{"compound": "isolated In adatom on free-standing 1H-phase monolayer MoS2 with one S vacancy in the top surface, strained biaxially by +4% (tensile)", "method": "rev-vdW-DF2 on r2SCAN+rVV10 geometries", "remark": "the same calculation in r2SCAN+rVV10 missed its lab check", "ΔE at the most stable site, relative to an adatom on the defect-free sheet [eV]": -0.57, "transition-state energy of through-layer migration, adatom on the pristine layer as reference [eV]": 3.88}
{"compound": "one Si atom on free-standing graphene with a six-atom hole (one ring) whose 6 rim atoms are replaced by O", "method": "HSE06-D3(BJ) on r2SCAN+rVV10 geometries", "remark": "barely checked against measurements; bonds of the sheet break open", "ΔE vs a pristine-sheet adatom (deepest site) [eV]": -2.24}
{"compound": "In adatom on a free-standing 1H-WSe2 monolayer with a V_Se2 column vacancy (top and bottom Se of the same column missing)", "method": "rev-vdW-DF2 on r2SCAN+rVV10 geometries", "remark": "the same calculation in r2SCAN+rVV10 missed its lab check; the saddle is unconfirmed", "transition-state energy of through-layer migration, adatom on the pristine layer as reference [eV]": 2.12}
{"compound": "one C atom on free-standing monolayer h-BN with a divacancy", "method": "HSE06-D3(BJ) on r2SCAN+rVV10 geometries", "remark": "r2SCAN+rVV10 missed the one such barrier measured; the top is a crossing of two spin states, not a saddle; partly strain, at r2SCAN+rVV10's lattice constant", "relative energy of the penetration transition state, pristine-sheet adatom reference [eV]": -7.86}